First-principles data

beta-CN₂Sr
functional: r2SCAN
field gradient Vzz (Sr): 5.94 ×10²¹ V/m²
field gradient's asymmetry (Sr): 0.00
quadrupole coupling size (Sr): 43.8 MHz
highest NQR line (Sr): 7.30 MHz
field gradient Vzz (C): -4.19 ×10²¹ V/m²
field gradient's asymmetry (C): 0.00